| Compound | System | Functional | Remark | Passivation reaction energy (negative if exothermic) exchanging atoms with trigonal Se and N2 molecules (Fermi level at mid-gap of Al0.25Ga0.75N) [eV] |
|---|---|---|---|---|
| substitutional Se at the N dangling-bond site (two Si neighbours) close to the Si3N4/Al0.25Ga0.75N polar-face interfaces | 1.8 Å into the amorphous Si3N4 from interface 2, the N face, (000-1), of Al0.25Ga0.75N against Si3N4 | HSE06 hybrid DFT | one site in one model; not checked against measurements | -1.30 |